ThNi2P2 (P4/nmm), (112) surface / the study of adsorption in HSE06 (starting from r2SCAN's structures) / ΔE_ads(COOH) at the HSE06 level: -1.95 eV / adsorption energy of COOH relative to that of HCOO at the HSE06 level: 0.876 eV / ΔE_ads(HCOO) at the HSE06 level: -2.82 eV
Al3Ag2Sr (P6/mmm), (10-10)-oriented surface / the study of adsorption in HSE06 (starting from r2SCAN's structures) / ΔE_ads(COOH) at the HSE06 level: -1.66 eV / adsorption energy of COOH relative to that of HCOO at the HSE06 level: 1.165 eV / ΔE_ads(HCOO) at the HSE06 level: -2.82 eV